Relaxed structures from a DFT study of Zn on Si's site near the interface of amorphous SiO2 on amorphous InGaZnO4

They can include metastable forms and reference structures, such as a clean host or a free molecule. Learned potentials proposed many of the starting structures, and made any amorphous part.

A periodic cell (Ga40In40O300Si69Zn41, charge -1, net moment 1 μB), relaxed in HSE06:
490
Lattice="11 11 0 -11 11 0 0 0 26.3236" pbc="T T T"
Si 9.312 10.051 0.049
O -6.23 10.349 0.019
Si -1.687 10.086 0.106
O -4.092 15.563 0.065
O -3.378 9.969 0.187
O 7.622 9.955 0.157
O 9.771 11.532 0.277
O -1.246 11.559 0.413
O 6.744 12.899 0.404
Zn -2.115 2.139 0.528
O 1.535 7.519 0.532
O -4.253 12.904 0.451
O 1.563 18.518 0.517
Zn 0.438 5.809 0.56
Zn -2.129 13.179 0.567
O -6.332 14.758 0.562
O 4.683 14.756 0.561
Zn 0.412 16.853 0.625
O 2.165 2.526 0.715
Ga -4.716 11.165 0.728
Ga 6.29 11.159 0.703
O 2.21 13.533 0.738
O -8.847 10.477 0.813
O 2.171 10.491 0.816
In -5.598 5.792 0.9
In 5.376 5.812 0.894
O -1.467 6.046 0.977
O -1.507 17.109 0.964
O -4.332 7.439 1.099
O 6.595 7.496 1.103
O -1.009 9.06 1.192
O -1.013 20.071 1.18
In -2.439 18.646 1.843
In -2.372 7.591 1.873
Ga 0.916 8.719 1.931
Ga 0.934 19.733 1.917
Zn 2.998 3.884 1.969
Zn 3.001 14.898 1.997
O -1.929 3.195 2.136
O 1.047 4.743 2.181
In -9.079 12.025 2.191
In 1.924 12.025 2.2
O -1.932 14.23 2.177
O 1.043 15.751 2.202
O -4.951 10.778 2.488
O 6.048 10.783 2.465
O 4.317 5.414 2.668
Zn -6.39 9.393 2.735
Zn 4.618 9.388 2.733
O 4.323 16.41 2.67
Ga -0.308 3.608 2.843
O -8.27 8.477 2.846
O 2.718 8.471 2.847
Ga -0.303 14.613 2.874
O -0.037 7.483 3.097
O -10.246 10.264 3.115
O 0.752 10.26 3.119
O 0 18.493 3.091
O -5.005 13.837 3.2
O 5.997 13.837 3.192
O 0.442 2.006 3.3
O 0.45 13.009 3.312
O -7.487 10.948 3.362
O 3.517 10.942 3.36
O -7.875 13.541 3.436
Zn -3.141 13.491 3.441
Zn 7.86 13.48 3.41
O 3.129 13.543 3.451
O 8.154 8.555 3.649
O -2.84 8.546 3.651
Zn 3.659 6.995 3.753
Zn 7.408 10.307 3.848
Ga -5.457 15.511 3.794
Ga 5.549 15.506 3.8
Zn 3.664 17.998 3.754
O -3.988 5.607 3.922
Zn 0.798 5.9 3.896
Zn -3.583 10.3 3.854
O -3.995 16.611 3.933
Zn 0.805 16.91 3.917
In -5.957 12.2 4.025
In 5.037 12.206 4.022
Ga -8.764 9.861 4.164
Ga 2.239 9.857 4.161
O -2.446 11.848 4.234
O 8.55 11.849 4.223
O -5.859 8.217 4.279
O 5.136 8.217 4.275
O -0.653 4.515 4.482
O -0.642 15.525 4.507
In -0.366 0.623 4.64
In -0.364 11.623 4.648
In -1.056 8.167 4.779
In -1.05 19.162 4.758
O 2.412 6.137 4.937
Zn -4.16 7.394 4.854
Zn 6.836 7.397 4.86
O 2.425 17.14 4.947
Ga -8.445 13.201 5.167
Ga 2.553 13.203 5.18
O -4.824 10.891 5.276
O 6.166 10.891 5.265
In -2.593 4.934 5.373
O -9.271 11.56 5.395
O 1.731 11.559 5.397
In -2.592 15.942 5.375
O -6.248 15.574 5.458
O 4.756 15.575 5.462
O -3.709 14.171 5.605
O 7.284 14.171 5.601
O -8.385 9.017 5.715
O 2.618 9.015 5.713
O -0.469 9.847 5.716
O -0.474 20.844 5.703
O -2.413 6.948 5.823
O -2.407 17.957 5.817
O -6.752 12.874 5.903
O 4.248 12.877 5.907
Zn -5.933 9.318 5.987
Zn 5.057 9.318 5.981
O 0.183 7.018 6.1
O 0.187 18.021 6.104
O 1.859 3.56 6.242
O -0.899 1.861 6.296
Zn -0.133 3.653 6.322
Ga 3.14 4.975 6.288
In 7.925 12.261 6.348
O -0.896 12.864 6.306
O 1.861 14.563 6.258
Zn -0.134 14.658 6.341
Ga 3.148 15.977 6.299
In -3.076 12.259 6.357
Ga 1.884 7.528 6.521
Ga 1.889 18.529 6.526
Ga -5.358 14.528 6.745
Ga 5.645 14.527 6.748
O -4.767 7.956 6.976
O 6.231 7.953 6.965
O -1.551 4.786 7.279
In -9.007 10.487 7.255
In 1.992 10.486 7.255
O -1.559 15.793 7.286
O 2.985 6.377 7.449
O 8.167 10.524 7.449
Ga -0.996 6.627 7.5
O -2.83 10.525 7.462
O 2.986 17.378 7.459
Ga -0.99 17.63 7.506
Zn -0.965 9.833 7.598
O -6.756 10.153 7.566
O 4.241 10.153 7.564
O -4.879 12.842 7.609
O 6.121 12.835 7.602
Zn -0.967 20.834 7.584
O -4.417 4.914 7.686
Ga -6.504 11.975 7.652
Ga 4.492 11.975 7.652
O -4.423 15.914 7.692
Ga -3.476 8.862 7.905
Ga 7.524 8.86 7.891
O -7.019 14.887 7.9
O 3.985 14.889 7.905
O 1.582 8.624 8.182
O -8.267 12.262 8.167
O 2.729 12.266 8.165
O 1.584 19.624 8.19
Zn -0.647 1.658 8.335
O -1.786 8.13 8.251
Zn -0.646 12.658 8.341
O -1.786 19.132 8.251
Zn -5.297 6.634 8.407
Zn 5.7 6.634 8.404
O -10.695 10.983 8.443
O 0.308 10.984 8.45
O -2.521 13.232 8.446
O 8.479 13.233 8.436
Ga 2.387 3.016 8.466
Ga 2.385 14.02 8.468
Ga -3.043 4.03 8.605
Ga -3.045 15.03 8.608
O 0.554 3.258 8.73
O 0.551 14.262 8.745
O 0.358 6.168 8.774
O 0.356 17.166 8.79
In 2.286 6.971 9.402
Ga -4.199 12.484 9.404
Ga 6.797 12.482 9.39
In 2.286 17.971 9.411
O -6.655 7.644 9.512
O 4.346 7.642 9.503
Ga -0.221 4.684 9.645
O -4.158 9.127 9.609
O 6.838 9.119 9.595
In -6.255 9.624 9.718
In 4.741 9.623 9.717
O -5.983 11.717 9.676
O 5.012 11.716 9.672
Ga -0.225 15.685 9.669
Zn -6.18 15.08 9.825
Zn 4.82 15.083 9.835
O -2.054 4.896 9.923
O -4.385 14.303 9.933
O 6.614 14.3 9.921
O -2.059 15.89 9.93
Zn 0.914 9.65 9.996
Zn 0.915 20.638 9.993
O -7.889 14.008 10.256
O 3.107 14.014 10.259
O -4.71 6.135 10.428
O -4.705 17.14 10.439
O 3.494 5.553 10.56
O 3.488 16.556 10.574
O -8.145 10.121 10.753
O 2.851 10.126 10.754
O -3.344 11.716 10.833
O 7.651 11.708 10.814
In -2.658 9.677 10.921
In 8.337 9.684 10.898
O 10.296 10.338 10.851
O -0.703 10.352 10.859
In -7.851 12.117 11.027
In 3.154 12.122 11.028
O 1.379 7.994 11.091
O 1.384 18.988 11.105
Ga -3.07 5.841 11.217
Ga -3.07 16.829 11.226
O 0.54 4.966 11.305
Ga -6.221 6.73 11.324
Ga 4.775 6.726 11.323
O 0.521 15.965 11.339
O -1.24 2.481 11.418
Zn 2.37 4.283 11.525
O -1.24 13.499 11.459
Zn 2.36 15.282 11.532
O -2.044 7.298 11.655
O -2.017 18.257 11.683
In -3.269 13.638 11.827
In 7.73 13.631 11.807
Ga -0.418 0.88 11.86
Ga -0.416 11.891 11.871
O 1.279 1.573 12.003
O 1.283 12.583 12.006
O -6.247 8.478 12.079
O 4.739 8.473 12.07
In 0.125 6.901 12.345
O 5.709 13.476 12.333
O -5.284 13.493 12.357
In 0.131 17.899 12.368
O -3.424 4.615 12.547
Zn -0.442 3.822 12.582
Zn -0.457 14.839 12.638
O -3.406 15.62 12.577
In -8.293 8.902 12.743
In 2.691 8.904 12.744
O -3.429 9.487 12.831
O 7.561 9.459 12.803
O 4.561 5.702 13.07
O -7.393 12.139 13.089
O 3.61 12.137 13.093
O 4.577 16.705 13.075
O 2.184 6.846 13.374
O -1.067 11.032 13.431
O 9.937 11.013 13.42
O 2.2 17.851 13.395
O 2.455 4.165 13.454
Zn -2.486 7.893 13.544
Ga -5.238 9.194 13.549
Ga 5.747 9.18 13.537
Si 5.131 12.532 13.541
O 2.467 15.171 13.462
Zn -2.494 18.885 13.542
O -0.857 5.488 13.557
Si -5.879 12.542 13.555
O -0.598 8.375 13.699
O -5.068 11.136 13.678
O 5.924 11.114 13.659
O -0.782 16.499 13.673
O -0.603 19.364 13.723
O -9.625 10.098 13.764
O 1.366 10.114 13.766
Zn -3.085 11.193 13.784
Zn 7.908 11.15 13.765
Si 3.113 5.616 13.901
In -5.04 15.234 13.907
In 5.983 15.228 13.901
Si 3.134 16.617 13.903
In 1.901 2.076 14.013
O 8.224 13.037 13.957
O -2.764 13.086 14.028
In 1.911 13.07 14.013
O -0.157 2.679 14.123
Si -0.165 9.861 14.168
O -0.138 13.685 14.161
Si -0.155 20.854 14.163
O -4.31 7.786 14.442
O 6.681 7.776 14.434
O -6.9 9.223 14.534
O 4.083 9.215 14.52
O 5.166 13.539 14.775
O -5.873 13.552 14.786
Si -1.556 2.52 14.937
Si -1.524 13.535 14.998
Si -1.264 5.389 15.126
Si -1.246 16.443 15.221
O -2.022 3.992 15.425
O -2.319 6.612 15.42
O -4.654 5.332 15.522
O 3.43 5.642 15.476
O -4.628 16.316 15.528
O 3.439 16.637 15.488
O -2.338 17.638 15.477
Si -3.96 6.734 15.646
O -1.909 15.012 15.556
O -0.646 10.013 15.721
Si -3.99 17.741 15.661
O -0.618 21.021 15.722
O 0.084 5.427 15.962
O -8.916 12.971 15.979
O 2.147 13.069 15.978
Si -6.913 9.698 16.1
Si 4.054 9.713 16.08
O 0.051 16.653 16.142
O -1.289 1.542 16.188
O -1.254 12.533 16.229
O -5.592 10.604 16.3
O 5.398 10.588 16.285
O -8.228 10.505 16.537
O 2.759 10.574 16.466
O -3.084 10.785 16.538
O 7.909 10.759 16.465
Si -1.471 11 16.697
Si 9.514 11.01 16.658
Si 3.544 5.126 17.022
Si 3.625 16.119 17.017
O -4.305 7.389 17.077
O 6.613 7.412 17.072
O -6.733 8.457 17.1
O 4.182 8.49 17.104
Si 2.494 12.04 17.138
O -6.609 14.768 17.075
O 4.442 14.751 17.073
Si -8.526 11.99 17.162
Si -4.482 11.212 17.281
Si 6.528 11.18 17.25
O -4.692 12.808 17.414
O 6.337 12.78 17.399
Si 0.517 5.492 17.53
O 2.051 4.919 17.585
O 2.125 15.942 17.626
Si 0.61 16.496 17.634
Si -5.702 7.502 17.888
Si 5.21 7.525 17.886
Si 4.997 13.532 17.945
O 4.395 6.148 17.954
O 0.341 6.978 17.995
O -7.209 12.434 18.006
O 3.815 12.434 18.007
Si -6.046 13.557 17.95
O 4.477 17.121 17.971
O -1.017 10.763 18.216
O 9.931 10.775 18.186
O 1.293 11.977 18.206
O -9.715 11.893 18.251
O 0.604 17.992 18.258
O -0.465 4.47 18.363
O -0.373 15.551 18.512
O 6.496 10.536 18.729
O -4.549 10.567 18.763
Si -0.071 0.703 19.076
Si -0.021 11.72 19.076
O -0.898 2.058 19.328
O -5.245 8.096 19.334
O 5.655 8.134 19.328
O -0.89 13.075 19.289
O -5.651 14.12 19.418
O 5.389 14.093 19.42
Zn 1.174 7.344 19.585
O 2.618 19.101 19.604
Si -0.666 3.61 19.699
O 2.401 8.811 19.683
Si 1.177 18.372 19.702
Si -0.623 14.574 19.774
Si -5.134 9.618 19.921
Si 5.882 9.64 19.92
O -6.661 9.957 20.356
O 3.154 15.012 20.417
O 2.034 5.954 20.496
O 4.44 10.139 20.455
O -10.742 10.998 20.486
O 0.372 11.124 20.506
O 0.17 19.371 20.466
O 0.614 3.662 20.64
O -1.924 4.114 20.63
O 1.365 17.021 20.552
O 3.117 3.549 20.738
O 0.691 14.518 20.702
Si -6.312 14.814 20.705
Si 4.73 14.843 20.67
O -1.853 15.099 20.715
O 4.992 5.412 20.762
O 0.319 8.474 20.871
Si -7.665 8.811 20.875
O 5.295 16.349 20.888
Si 3.3 9.118 20.995
Si 1.874 4.534 21.102
Si 1.815 15.579 21.087
O 6.821 9.753 21.227
O -4.278 9.795 21.271
Si 0.598 20.679 21.33
Si 0.738 9.9 21.492
O -6.93 7.646 21.744
O 4 7.827 21.711
O -8.832 9.542 21.719
Si 4.836 6.47 21.971
O 2.292 9.91 21.994
O 4.964 13.993 22.023
O -5.723 14.151 22.044
Si -5.937 6.415 22.076
Si -2.169 3.995 22.217
O 6.364 6.889 22.336
Si -2.115 14.944 22.302
O -4.473 6.99 22.393
O 7.531 14.095 22.522
O -3.231 13.842 22.637
O 1.779 4.662 22.741
Si 6.791 10.353 22.747
O 2.001 15.751 22.675
O -0.191 20.688 22.718
O -2.046 8.099 22.82
O -0.173 10.052 22.815
Si -4.267 10.365 22.802
O 6.145 11.834 22.828
O -2.199 18.972 22.816
O -2.406 5.455 22.945
O -4.95 11.828 22.915
O -0.86 3.42 22.965
Si -4.738 13.415 23.042
Si 6.133 13.428 22.977
O -0.728 14.56 23.027
O -2.569 16.36 23.006
O 8.362 10.562 23.12
Si -3.081 6.92 23.172
O -2.704 10.618 23.158
Si -3.282 17.83 23.162
O 4.219 5.647 23.251
Si -1.546 9.535 23.425
O 4.438 16.595 23.359
Si -1.595 20.372 23.398
O -4.943 9.35 23.838
O 6.089 9.362 23.789
Si 2.816 5.091 23.87
Si 2.975 16.099 23.896
Si -0.43 3.471 24.524
O 5.791 13.847 24.51
O -5.103 13.904 24.549
Si -0.385 14.531 24.607
O 2.289 6.369 24.747
O 2.399 17.385 24.712
O 0.741 2.397 24.809
O 2.972 3.748 24.804
O -3.369 6.94 24.782
O 3.001 14.743 24.799
O -3.551 17.878 24.775
O 0.763 13.432 24.871
O -1.319 9.4 25.014
O -1.342 20.281 24.986
O -0.122 4.96 25.141
O -8.155 9.117 25.081
O 2.816 9.113 25.083
O -8.014 11.959 25.107
O 2.999 11.964 25.11
O -0.091 16.02 25.205
O -1.857 3.201 25.291
O -1.826 14.24 25.329
Si 2.25 2.41 25.415
Si 2.283 13.415 25.442
In -2.287 5.286 25.604
In -4.783 8.442 25.617
In 6.133 8.465 25.588
In -2.321 16.318 25.607
Si 2.719 7.6 25.702
Si 2.767 18.608 25.709
Si -7.827 10.518 25.88
Si 3.168 10.513 25.871
Si -5.007 14.225 26.123
Si 5.976 14.211 26.071
O -6.687 7.304 26.203
O 4.273 7.286 26.165
O -4.114 4.565 26.268
O 4.779 10.327 26.303

A periodic cell (Ga40In40O300Si69Zn41, charge -2), relaxed in HSE06:
490
Lattice="11 11 0 -11 11 0 0 0 26.3236" pbc="T T T"
O -6.239 10.334 0.035
O 4.762 10.318 0
O -4.119 15.563 0.007
Si -1.679 10.096 0.106
Si 9.315 10.072 0.082
O -3.373 9.971 0.194
O 7.625 9.956 0.173
O 9.757 11.546 0.384
O -4.272 12.905 0.431
O 6.723 12.899 0.411
O 1.547 7.501 0.509
O -1.252 11.565 0.463
O 1.557 18.504 0.523
Zn -2.142 2.157 0.564
Zn 0.436 5.808 0.566
Zn -2.154 13.176 0.585
O -6.339 14.755 0.575
O 4.667 14.767 0.559
Zn 0.409 16.831 0.6
O 2.174 2.507 0.728
Ga -4.718 11.163 0.724
Ga 6.282 11.155 0.703
O 2.19 13.518 0.723
O -8.861 10.457 0.818
O 2.143 10.465 0.807
In -5.596 5.802 0.905
In 5.368 5.808 0.882
O -1.475 6.051 0.971
O -1.507 17.09 0.96
O -4.352 7.464 1.114
O 6.583 7.494 1.113
O -0.998 9.058 1.183
O -1.011 20.057 1.183
In -2.444 18.634 1.828
In -2.379 7.605 1.852
Ga 0.93 8.723 1.902
Ga 0.934 19.727 1.914
Zn 3.002 3.874 1.97
Zn 3.004 14.883 1.976
O -1.94 3.212 2.171
O 1.048 4.735 2.185
In -9.085 12.013 2.196
In 1.911 12.014 2.189
O -1.945 14.238 2.189
O 1.042 15.741 2.19
O -4.949 10.784 2.488
O 6.05 10.78 2.468
O 4.32 5.413 2.668
Zn -6.381 9.388 2.727
Zn 4.621 9.381 2.717
O 4.324 16.41 2.672
O -8.261 8.47 2.844
O 2.729 8.466 2.834
Ga -0.307 3.606 2.855
Ga -0.307 14.61 2.869
O -0.012 7.486 3.088
O -10.245 10.254 3.123
O 0.754 10.255 3.117
O 0.01 18.486 3.093
O -5.006 13.834 3.204
O 5.992 13.83 3.195
O 0.443 2.002 3.307
O 3.514 10.938 3.345
O 0.445 13.005 3.307
O -7.485 10.941 3.358
O -7.874 13.535 3.443
O 3.123 13.537 3.44
Zn 7.857 13.486 3.447
Zn -3.141 13.493 3.462
O -2.831 8.549 3.64
O 8.159 8.548 3.639
Zn 3.665 6.993 3.749
Zn 7.412 10.3 3.845
Ga -5.456 15.509 3.791
Ga 5.547 15.502 3.797
Zn 3.672 17.995 3.758
O -3.989 5.602 3.923
Zn 0.81 5.9 3.888
Zn -3.579 10.301 3.851
O -3.992 16.606 3.933
Zn 0.817 16.902 3.904
In -5.959 12.197 4.025
In 5.035 12.195 4.016
Ga -8.756 9.85 4.161
Ga 2.244 9.847 4.151
O -2.443 11.844 4.239
O 8.553 11.841 4.233
O -5.852 8.217 4.283
O 5.14 8.216 4.274
O -0.642 4.52 4.491
O -0.636 15.523 4.505
In -0.362 0.616 4.645
In -0.36 11.617 4.646
Zn -4.151 7.396 4.84
In -1.045 8.163 4.763
In -1.046 19.157 4.752
O 2.42 6.136 4.938
Zn 6.841 7.396 4.852
O 2.429 17.135 4.947
Ga -8.443 13.197 5.172
Ga 2.554 13.199 5.171
O -4.819 10.889 5.276
O 6.17 10.885 5.264
In -2.586 4.938 5.369
O -9.267 11.555 5.398
O 1.733 11.556 5.394
In -2.587 15.941 5.374
O -6.244 15.569 5.459
O 4.759 15.569 5.461
O -3.7 14.167 5.603
O 7.296 14.168 5.594
O -8.382 9.012 5.716
O 2.617 9.011 5.707
O -0.472 9.842 5.714
O -0.483 20.838 5.705
O -2.411 6.953 5.81
O -2.405 17.956 5.814
O -6.749 12.869 5.907
O 4.248 12.868 5.899
Zn -5.92 9.316 5.993
Zn 5.062 9.314 5.981
O 0.186 7.018 6.099
O 0.189 18.021 6.104
O 1.864 3.558 6.245
O -0.892 1.86 6.299
Zn -0.128 3.654 6.325
Ga 3.145 4.972 6.29
O -0.89 12.858 6.306
O 1.865 14.558 6.254
Zn -0.13 14.654 6.338
Ga 3.151 15.972 6.298
In -3.07 12.253 6.359
In 7.931 12.256 6.351
Ga 1.889 7.524 6.52
Ga 1.891 18.525 6.528
Ga -5.353 14.524 6.746
Ga 5.652 14.526 6.748
O -4.761 7.957 6.991
O 6.235 7.95 6.967
O -1.549 4.789 7.277
In -8.999 10.484 7.257
In 1.995 10.482 7.252
O -1.553 15.792 7.282
O 2.988 6.374 7.451
Ga -0.988 6.625 7.501
O -2.827 10.524 7.471
O 8.167 10.524 7.462
O 2.989 17.374 7.46
Ga -0.987 17.628 7.504
Zn -0.961 9.825 7.596
O 4.242 10.148 7.561
O -6.752 10.151 7.569
Ga 4.495 11.97 7.646
O -4.873 12.839 7.608
O 6.124 12.834 7.595
Zn -0.965 20.83 7.588
O -4.41 4.913 7.682
Ga -6.5 11.973 7.658
O -4.417 15.911 7.688
Ga -3.47 8.861 7.921
Ga 7.526 8.856 7.897
O -7.014 14.885 7.903
O 3.989 14.885 7.902
O 1.583 8.62 8.18
O -8.264 12.262 8.17
O 2.732 12.262 8.162
O 1.59 19.622 8.19
Zn -0.641 1.657 8.337
O -1.781 8.123 8.251
Zn -0.642 12.653 8.342
O -1.783 19.128 8.252
Zn -5.289 6.633 8.415
Zn 5.699 6.631 8.404
O -10.689 10.98 8.44
O 0.311 10.978 8.45
O -2.516 13.231 8.445
O 8.483 13.233 8.434
Ga 2.393 3.016 8.473
Ga 2.388 14.017 8.462
Ga -3.038 4.031 8.606
Ga -3.043 15.027 8.61
O 0.559 3.258 8.735
O 0.554 14.259 8.739
O 0.365 6.163 8.774
O 0.362 17.164 8.786
In 2.286 6.974 9.406
Ga -4.193 12.483 9.404
Ga 6.803 12.478 9.385
In 2.293 17.969 9.413
O -6.651 7.644 9.518
O 4.346 7.641 9.5
O -4.15 9.125 9.626
O 6.842 9.111 9.602
Ga -0.216 4.684 9.655
In -6.247 9.623 9.728
In 4.745 9.619 9.725
O -5.979 11.716 9.675
O 5.017 11.713 9.663
Ga -0.222 15.684 9.663
Zn -6.174 15.082 9.834
Zn 4.822 15.075 9.84
O -2.051 4.904 9.921
O -4.38 14.301 9.933
O 6.618 14.298 9.914
O -2.055 15.895 9.923
Zn 0.912 9.65 10.005
Zn 0.92 20.64 9.995
O -7.884 14.009 10.262
O 3.107 14.012 10.254
O -4.703 6.138 10.431
O -4.712 17.129 10.437
O 3.491 5.555 10.561
O 3.497 16.552 10.575
O -8.138 10.121 10.76
O 2.852 10.127 10.75
O 10.299 10.342 10.843
O -3.343 11.713 10.832
O 7.657 11.703 10.808
In 8.343 9.675 10.907
O -0.703 10.355 10.865
In -2.658 9.68 10.954
In -7.846 12.119 11.036
In 3.15 12.121 11.024
O 1.38 7.994 11.099
O 1.388 18.989 11.1
Ga -3.062 5.845 11.222
Ga -3.074 16.822 11.224
O 0.54 4.968 11.314
Ga -6.215 6.727 11.332
Ga 4.772 6.723 11.329
O 0.526 15.965 11.331
O -1.237 2.489 11.411
Zn 2.373 4.286 11.534
O -1.243 13.499 11.457
Zn 2.364 15.279 11.534
O -2.041 7.301 11.672
O -2.025 18.253 11.682
In -3.271 13.623 11.844
In 7.731 13.624 11.805
Ga -0.416 0.886 11.857
Ga -0.42 11.892 11.881
O 1.282 1.573 12.003
O 1.28 12.586 12.002
O -6.237 8.476 12.087
O 4.741 8.474 12.062
O -5.292 13.485 12.349
O 5.707 13.481 12.317
In 0.138 6.902 12.372
In 0.132 17.901 12.359
O -3.416 4.611 12.544
Zn -0.455 3.831 12.591
Zn -0.453 14.841 12.63
O -3.406 15.613 12.574
In -8.287 8.903 12.754
In 2.693 8.912 12.757
O 7.563 9.446 12.809
O -3.418 9.489 12.867
O 4.561 5.702 13.07
O -7.396 12.138 13.098
O 3.612 12.144 13.082
O 4.585 16.703 13.077
O 2.192 6.85 13.388
O -1.076 11.036 13.44
O 9.937 11.01 13.407
O 2.208 17.85 13.385
O 2.457 4.168 13.461
Ga 5.74 9.182 13.541
Si 5.135 12.536 13.529
O 2.472 15.169 13.461
O -0.848 5.492 13.578
Zn -2.473 7.886 13.572
Ga -5.229 9.187 13.564
O 5.927 11.117 13.634
Si -5.88 12.54 13.556
Zn -2.502 18.868 13.555
O -0.589 8.383 13.716
O -5.068 11.135 13.681
O -0.766 16.502 13.667
O -0.605 19.363 13.705
O -9.629 10.091 13.772
O 1.361 10.137 13.758
Zn 7.906 11.136 13.766
Si 3.12 5.617 13.921
Zn -3.088 11.187 13.87
O 8.218 13.021 13.94
In -5.039 15.238 13.913
In 6.002 15.229 13.91
Si 3.138 16.616 13.901
In 1.897 2.087 14.019
O -2.764 13.098 14.033
In 1.91 13.057 14.013
O -0.168 2.668 14.115
Si -0.163 9.874 14.181
O -0.136 13.69 14.153
Si -0.164 20.85 14.158
O -4.297 7.777 14.459
O 6.655 7.784 14.45
O -6.898 9.219 14.538
O 4.068 9.254 14.496
O 5.175 13.542 14.763
O -5.864 13.553 14.783
Si -1.569 2.508 14.928
Si -1.52 13.552 14.996
Si -1.251 5.362 15.153
Si -1.241 16.465 15.214
O -2.058 3.977 15.396
O -2.305 6.594 15.442
O -2.342 17.657 15.437
O -4.656 5.331 15.534
O 3.457 5.632 15.487
O -4.608 16.311 15.527
O 3.432 16.646 15.488
O -1.893 15.031 15.554
Si -3.945 6.724 15.666
O -0.632 10.037 15.735
Si -3.998 17.749 15.676
O -0.658 21.005 15.707
O 0.093 5.298 15.984
O -8.902 12.967 15.977
O 2.15 13.037 15.971
Si -6.914 9.696 16.107
Si 4.055 9.709 16.077
O 0.043 16.708 16.145
O -1.302 1.526 16.174
O -1.252 12.553 16.224
O -5.591 10.599 16.297
O 5.377 10.623 16.272
O -8.229 10.502 16.545
O 2.752 10.544 16.496
O -3.084 10.806 16.483
O 7.883 10.763 16.489
Si -1.469 11.022 16.703
Si 9.49 10.998 16.659
Si 3.564 5.134 17.048
O 4.26 8.443 17.013
Si 3.61 16.126 17.018
O -4.301 7.382 17.091
O 6.647 7.387 17.102
O -6.728 8.453 17.102
O 4.408 14.749 17.068
O -6.608 14.756 17.085
Si -8.526 11.991 17.169
Si 2.474 12.015 17.15
Si -4.474 11.209 17.27
Si 6.496 11.194 17.267
O -4.694 12.8 17.416
O 6.312 12.798 17.399
O 2.077 4.948 17.608
Si 0.536 5.512 17.556
O 2.106 15.966 17.624
Si 0.599 16.547 17.639
O 0.308 7.022 17.846
Si -5.701 7.497 17.897
Si 5.224 7.524 17.916
Si 4.967 13.535 17.949
O 4.456 6.121 17.972
O -7.207 12.424 18.016
O 3.789 12.436 18.02
Si -6.045 13.551 17.964
O 4.47 17.12 17.972
O -1.068 10.813 18.232
O 9.936 10.755 18.175
O -9.727 11.902 18.242
O 1.251 11.975 18.189
O 0.623 18.042 18.264
O -0.401 4.475 18.431
O -0.402 15.628 18.518
O -4.512 10.543 18.743
O 6.434 10.572 18.748
Si -0.091 0.717 19.061
Si -0.057 11.762 19.095
O -0.916 13.142 19.24
O -0.956 2.054 19.276
O -5.249 8.091 19.342
O 5.729 8.14 19.331
O 2.762 8.339 19.428
O -5.633 14.095 19.435
O 5.362 14.112 19.418
Zn 0.986 7.563 19.514
O 2.636 19.143 19.609
Si -0.629 3.577 19.732
Si 1.2 18.407 19.712
Si -0.66 14.626 19.762
Si -5.104 9.616 19.917
Si 5.853 9.647 19.949
O -6.628 9.984 20.35
O 3.127 14.986 20.446
O 3.09 3.822 20.488
O 1.381 5.943 20.495
O 4.413 10.057 20.521
O -10.752 11.022 20.475
O 0.339 11.245 20.544
O 1.407 17.05 20.547
O 0.196 19.394 20.497
O -0.157 8.659 20.569
O 0.64 3.419 20.694
O -1.878 4.117 20.665
O 0.644 14.571 20.701
Si -6.337 14.839 20.677
Si 4.71 14.855 20.674
O -1.889 15.148 20.709
O 5.152 5.377 20.839
Si 3.272 8.891 20.794
Si -7.644 8.855 20.878
O 5.244 16.376 20.873
Si 1.744 4.555 21.046
Si 1.796 15.594 21.091
O 6.838 9.793 21.228
O -4.255 9.787 21.27
Si 0.551 9.815 21.338
Si 0.615 20.724 21.334
O 4.006 7.724 21.745
O -8.809 9.604 21.71
O 2.132 9.62 21.696
O -6.928 7.686 21.761
Si 4.915 6.449 22.026
O -5.969 14.043 22.04
O 4.982 14.025 22.03
Si -5.96 6.43 22.077
Si -2.145 4.007 22.242
Si -2.172 14.975 22.289
O 6.425 6.932 22.389
O -4.485 6.967 22.408
O 7.549 14.108 22.54
O -3.402 13.985 22.565
O 1.897 4.614 22.69
Si 6.798 10.379 22.747
O 1.954 15.759 22.684
O -0.16 20.753 22.73
O -0.144 10.038 22.808
Si -4.243 10.372 22.796
O 6.147 11.858 22.844
O -2.139 19.018 22.847
O -2.075 8.108 22.87
O -4.94 11.83 22.886
O -0.846 3.429 23.002
O -2.404 5.455 22.995
Si -4.86 13.427 23.002
Si 6.145 13.45 22.983
O -0.819 14.48 23.018
O -2.506 16.403 23.046
O 8.372 10.604 23.121
Si -3.094 6.923 23.193
O -2.688 10.635 23.158
Si -3.218 17.878 23.198
O 4.32 5.598 23.313
O 4.399 16.601 23.348
Si 9.435 9.438 23.41
Si -1.519 9.549 23.411
O -4.935 9.369 23.838
O 6.119 9.394 23.812
Si 2.876 5.061 23.851
Si 2.947 16.088 23.894
O -5.184 13.88 24.532
O 5.794 13.874 24.516
Si -0.427 3.459 24.558
Si -0.423 14.485 24.586
O 2.315 6.345 24.711
O 2.377 17.364 24.733
O 0.735 2.376 24.84
O 2.969 3.732 24.82
O -3.406 6.93 24.804
O 0.743 13.404 24.848
O 2.982 14.722 24.784
O -3.488 17.924 24.811
O -1.305 9.438 25.013
O -1.304 20.369 24.998
O -8.164 9.102 25.085
O 2.819 9.1 25.069
O -8.018 11.942 25.117
O 2.985 11.945 25.109
O -0.114 4.947 25.168
O -0.111 15.977 25.182
O -1.858 3.193 25.319
O -1.853 14.209 25.335
Si 2.251 2.396 25.425
Si 2.26 13.394 25.424
In -2.292 5.284 25.595
In -4.785 8.45 25.611
In 6.134 8.463 25.586
In -2.319 16.299 25.596
Si 2.724 7.579 25.667
Si 2.76 18.594 25.714
Si -7.836 10.501 25.887
Si 3.155 10.493 25.866
O 4.279 7.28 26.148
Si -5.036 14.219 26.097
Si 5.966 14.218 26.08
O -6.692 7.295 26.199
O -4.111 4.56 26.303
